GW (G0W0 from PBEsol) predicts that trigonal ScCu3In2O6 (space group P-3m1, No. 164) has a calculated band-gap energy of 1.60 eV.
HSE06 hybrid DFT gives rhombohedral Cd2Mg5O7 (space group R3m, No. 160) a calculated band-gap energy of 2.47 eV.
TASK gives Al4GeO8 (space group C2/m) (+2% uniaxial strain along [100], other dimensions held) a calculated band-gap energy of 5.96 eV.
WC gives hexagonal NaGeAs (space group P63mc, No. 186) (on the lattice of NaGeP) a calculated band-gap energy of 0.51 eV.
HSE12s predicts that tetragonal ZrNbN2 (space group P4/mmm, No. 123) has a calculated band-gap energy of 0.00 eV.
PBEsol0 gives Ni2GeO4 (space group Fd-3m) a calculated band-gap energy of 4.54 eV.
HSE06 hybrid DFT predicts that triclinic KAgZnSeS (space group P-1, No. 2) (on the lattice of KAgCdSeS) (remark: doubtful: it relaxed to a cell whose proportions differ from the given one's by over 8%) has a calculated band-gap energy of 2.67 eV.
HSEsol gives SeO2 (space group C2/c) a calculated band-gap energy of 3.50 eV.